Q: What does LDA give for antipolar orthorhombic (Pbca) ZrO2 with Gd on 6.25% of the cation sites and compensating vacancies on 1.56% of the O sites (clamped to the polar phase's (001) plane at +1% biaxial strain, in its own lowest orientation, one quasi-random Zr30Gd2O63 cell) (remark: not checked against measurements)?
A: The min(apc, bpc, cpc) is 4.974 Å, the pseudocubic lattice parameter bpc, with apc ≤ bpc ≤ cpc is 5.093 Å and the longest pseudocubic lattice parameter is 5.268 Å.

Q: What does r2SCAN + a Boltzmann size-effect model give for Cu₂SrSi₂ (#139) ((101) single crystal, transport along [010], fully diffuse surface scattering (p = 0)) (remark: not checked against measurements; its bulk resistivity comes from a calculation that missed its lab check)?
A: The ρ(295 K) of a square wire, w = h = 5 nm is 42.6 uOhm cm, the ρ(295 K) of a square wire, w = h = 10 nm is 26.7 uOhm cm and the ρ(295 K) of a square wire, w = h = 20 nm is 18.7 uOhm cm.

Task: estimate the transition-state theory with Eckart tunneling on PBE0-D3(BJ)//ωB97X-D3(BJ) result for the gas-phase silylation reaction WF₆ + Si₂Cl₆ → W(SiCl₃)F₅ + SiCl₃F (remark: not checked against measurements).
Answer: base-10 logarithm of the limiting high-pressure rate constant k∞ in cm³ molecule⁻¹ s⁻¹ at 100 °C -50.6, base-10 logarithm of the limiting high-pressure rate constant k∞ in cm³ molecule⁻¹ s⁻¹ at 200 °C -43.2, base-10 logarithm of the limiting high-pressure rate constant k∞ in cm³ molecule⁻¹ s⁻¹ at 300 °C -38.3 and base-10 logarithm of the limiting high-pressure rate constant k∞ in cm³ molecule⁻¹ s⁻¹ at 400 °C -34.8

Q: What does HISS give for the nitrogen-on-oxygen substitutional defect in InGaZnO₄ (amorphous) (O site, defect-free cell: d(O–Zn) = 1.97 Å, d(O–Ga) = 2.01 Å, d(O–In) = 2.11, 2.54 Å) (remark: a learned potential made the glass; not checked against measurements, and a related check on crystals missed; one site in one model)?
A: The (+/−) CTL below the CBM is 1.20 eV and the (+/−) CTL above the VBM is 2.19 eV.

Q: What does r2SCAN+rVV10 give for rock-salt MgO with 8 Sr for Mg in 16 formula units (one quasi-random cell, stress-free, space group P1) (remark: not checked against measurements)?
A: The oxygen character of the valence-band-edge states is 0.88, the strontium character of the valence-band-edge states is 0.11, the fractional contribution of strontium to the conduction band edge is 0.42, the fractional contribution of oxygen to the conduction band edge is 0.35 and the fractional contribution of magnesium to the conduction band edge is 0.23.

Q: What does scalar-relativistic r2SCAN give for an isolated pair of neutral Be and Y atoms (lowest electronic state found, spin-unrestricted)?
A: The Nα − Nβ at R = 0.35 Å is 1, the Nα − Nβ at R = 0.4 Å is 1, the Nα − Nβ at R = 0.45 Å is 1, the Nα − Nβ at R = 0.5 Å is 1, the Nα − Nβ at R = 0.6 Å is 1 and the Nα − Nβ at R = 0.7 Å is 1.

Task: estimate the LDA result for a perovskite SrTiO₃ supercell of 8 formula units with 1 Ti replaced by W and 1 Sr removed (lowest arrangement found, stress-free, space group R3, pseudocubic axes a ≤ b ≤ c) (remark: not checked against measurements; the cell is polar, so this may be a frozen ferroelectric's response; omits the quantum motion that keeps real SrTiO3 non-polar; includes local shifts around the defects).
Answer: point-charge polarization with formal ionic charges 11.4 μC cm⁻²

Task: estimate the HISS result for a Si dangling bond (Si_3≡Si•) with added H near the Al₂O₃/Si(001) interface (at a depth of 0.6 Å in Si, measured from interface 2 between its lower (001) face and Al₂O₃) (remark: one site in one model; shallow levels aren't counted; a lower structure may be missing).
Answer: stable charge state throughout the Si band gap 0.00 e

Task: estimate the transition-state theory on r2SCAN+rVV10 result for the reaction Si-H* + SiH3Cl → Si-Cl* + SiH4 on hydrogen-terminated silicon (110) surface with one H atom on each topmost Si (1.25 nm² periodic slab, gas held at 10 Pa) (remark: this method missed its lab check on sticking probabilities).
Answer: log10 of the net rate per site in s⁻¹ at 150 °C, for this reaction in the absence of competing ones -19.6, log10 of the net rate per site in s⁻¹ at 250 °C, for this reaction in the absence of competing ones -15.7, log10 of the net rate per site in s⁻¹ at 350 °C, for this reaction in the absence of competing ones -13.0 and log10 of the net rate per site in s⁻¹ at 450 °C, for this reaction in the absence of competing ones -11.1

Task: estimate the r2SCAN+rVV10 result for S substituting for Se in free-standing monolayer 1T-ZrSe₂ (remark: not checked against measurements).
Answer: formation energy when neutral (from α-S and solid Se) -0.36 eV

Task: estimate the LC-ωPBE-D3(BJ)/SMD//B3LYP-D4 with no outer waters result for the aqueous conversion of [WO2(C2H4O2)(OH)2(H2O)] (distorted octahedral, singlet, ligand bound by 1 carboxyl O, protonated at carboxyl O) to [WO2(C2H3O2)(OH)(H2O)] (octahedral, singlet, ligand bound by 2 carboxyl O) (balanced by liquid water; ligand, in any protonation state: acetate) (remark: not checked against measurements).
Answer: standard Gibbs free energy change at 25 °C -1.3 kJ mol⁻¹

Q: What does ωB97X-D3(BJ) give for an intermediate of the gas-phase ligand exchange Nb((CH3)3CN)(N(CH3)2)3 + SiH2Cl2 → Nb((CH3)3CN)(N(CH3)2)2Cl + SiH2ClN(CH3)2 (singlet, with both the old and the new bonds, off the path)?
A: The Si-N internuclear distance for the bond formed in going from reactants to products is 1.97 Å and the Mayer bond order of the new Si–N bond made by the reaction is 0.63.

Q: What does LDA on r2SCAN+rVV10 geometries give for V_O at the 180° (010) domain wall in orthorhombic Pca2_1 Hf₀.₅Zr₀.₅O₂ (tetragonal pattern maintained, in-register polar layers, cation planes alternating along the c axis, defect charge +2, position (0.25, 0.25, 0.25) in nonpolar parent coordinates, O site with CN = 4, DW area per defect 53 Å²) (remark: not checked against measurements; uncorrected for its images' field, which can attract the wall)?
A: The magnitude of the energy change of the defect from one domain to the other is 0.077 eV.

Q: What does B3LYP-D4/C-PCM give for the second intermediate in the aqueous cleavage of the Si-O bond of SiF3-OSi(CH3)3 (a cluster model of a silylated oxide or low-k film) by acid hydrolysis with H3O⁺ (3 further explicit waters, etchant at 1 mol/L, associative path; at this point: adduct)?
A: The Si–O distance to the leaving group is 1.674 Å.

Q: What does harmonic transition-state theory on rev-vdW-DF2 give for ligand dissociation (Al(CH₃CH(CH₂)CH₃)3Cl* → Al(CH₃CH(CH₂)CH₃)2Cl* + CH₃CH(CH₂)CH₃*) on the Al/Rh termination of RhAl(110) (remark: this method missed its lab check on barriers)?
A: The lg(k_fwd/s⁻¹) at 200 °C is 9.5, the lg(k_fwd/s⁻¹) at 300 °C is 10.1 and the lg(k_fwd/s⁻¹) at 400 °C is 10.6.

Q: What does r2SCAN+rVV10//rev-vdW-DF2 give for PH₃/IrSi(011), Si-terminated, axes b < a < c (remark: the same calculation in rev-vdW-DF2 missed its lab check)?
A: The adsorption energy E_ads (negative = bound) is -1.47 eV.